{"formula": "Cu2O(100) with 5.6 bridging OH/nm² (model of native copper oxide)", "case": "H2O adsorbed on a full inhibitor layer of (dimethylamino)trimethylsilane (bound by SiMe3(NMe2) + H* → SiC3H9* + C2H7N; 2.8 per nm²), simulation cell cross-section 1.43 nm²", "xc": "r2SCAN+rVV10", "shortest distance from the molecule's H to the surface's O [Å]": 1.71, "shortest distance from the molecule's O to the surface's H [Å]": 2.02, "net molecular charge in the adsorbed state (Bader partitioning) [e]": -0.02}
{"formula": "a free-standing (110) film of 5 cation layers cut from tetragonal (P42/nmc) Hf0.5Zr0.5O2", "case": "indexed on a 3.6 × 3.6 × 5.2 Å cell, Hf and Zr in alternate planes, bare", "xc": "r2SCAN+rVV10", "remark": "not checked against measurements; the film left that phase as it relaxed, and what it became depends on the search", "interlayer spacing between cation layers 1 and 2 (numbered from the surface with the higher vacuum level) [Å]": 2.670, "interlayer spacing between cation layers 2 and 3 (numbered from the surface with the higher vacuum level) [Å]": 2.649, "interlayer spacing between cation layers 3 and 4 (numbered from the surface with the higher vacuum level) [Å]": 2.665, "interlayer spacing between cation layers 4 and 5 (numbered from the surface with the higher vacuum level) [Å]": 2.653}
{"formula": "CH3CH(CH)NC(CH3)NCH(CH3)CH3/Co(0001)", "xc": "rev-vdW-DF2", "smallest bond length between C of the adsorbate and Co of the surface [Å]": 1.93, "smallest bond length between N of the adsorbate and Co of the surface [Å]": 1.92, "maximum C–C bond distance in the adsorbate [Å]": 1.54, "longest C-N bond length in the adsorbate [Å]": 1.50}
{"formula": "orthorhombic LaNi5P3", "sg": "Cmcm", "case": "DFT-r2SCAN optimised structure, a0 < c0 < b0", "xc": "r2SCAN+SOC + Boltzmann transport with a constant mean free path", "remark": "not checked against measurements", "orbital contribution to the transverse MR ratio (3-axis avg., B·λ = 100 T·nm) [%]": 3.2, "orbital contribution to the transverse MR ratio (3-axis avg., B·λ = 1000 T·nm) [%]": 67, "orbital contribution to the longitudinal magnetoresistance at Bλ = 100 T nm, averaged over x, y and z [%]": 0.78, "orbital contribution to the longitudinal magnetoresistance at Bλ = 1000 T nm, averaged over x, y and z [%]": 11}
{"formula": "near-interface Si dangling bond backed by three Si, Al2O3 on Si(001)", "case": "0.9 Å into the Si from interface 1, the upper (001) face of Si against Al2O3, total charge 0, reaction: Si-H → H in one of that atom's back bonds", "xc": "r2SCAN", "remark": "one path at one site in one model; the same calculation in HSE06 missed its lab check", "forward activation energy [eV]": 1.66, "Ea,rev [eV]": 0.71, "reaction energy ΔEr (EFS − EIS) [eV]": 0.95}
{"formula": "baddeleyite (O2Zr)", "case": "Ge replacing Zr paired with F replacing O, q = -1, 3-fold coordinated O site, host O–Zr bond lengths 2.05–2.16 Å", "xc": "r2SCAN", "remark": "such values missed their lab check", "O 1s initial-state CLS (binding-energy scale, perfect-crystal reference) of one atom at a distance of 2.2 Å from the defect centre [eV]": -0.13, "O 1s initial-state CLS (binding-energy scale, perfect-crystal reference) of one atom at a distance of 2.3 Å from the defect centre [eV]": -0.02, "O 1s initial-state CLS (binding-energy scale, perfect-crystal reference) of one atom at a distance of 2.5 Å from the defect centre [eV]": -0.62, "O 1s initial-state CLS (binding-energy scale, perfect-crystal reference) of one atom at a distance of 2.9 Å from the defect centre [eV]": -0.65, "O 1s initial-state CLS (binding-energy scale, perfect-crystal reference) of one atom at a distance of 3.0 Å from the defect centre [eV]": -0.52, "initial-state ΔEB(O 1s), defective minus perfect crystal, for a single atom 3.2 Å from the defect centre (lower signed value of 2 site types there) [eV]": -0.12}
{"formula": "bare TiN(100) slab", "case": "reaction [C2H2N3]* + Ru(tmm)(CO)3 → [C2H2N3]Ru(tmm)(CO)2* + CO (Ru(tmm)(CO)3 = tricarbonyl(trimethylenemethane)ruthenium) at a full inhibitor layer of 1,2,4-triazole (bound by triazole → C2H2N3* + ½ H2; 5.6 per nm²), simulation cell cross-section 1.78 nm²", "xc": "rev-vdW-DF2//r2SCAN+rVV10", "remark": "not checked against measurements", "ΔE_rxn (separated reactants → adsorbed products) [eV]": 0.20, "ΔE_rxn (separated reactants → separated products) [eV]": 0.45}
{"formula": "zinc-blende GeSi", "sg": "F-43m", "case": "Co replacing Ge, modeled as ordered, charge state q = -1", "xc": "r2SCAN", "remark": "rough, as its electronic state depends on the k-points; rough, as its distortion may be an artifact of one k-point", "distance of the cobalt atom from its nominal lattice position [Å]": 0.24}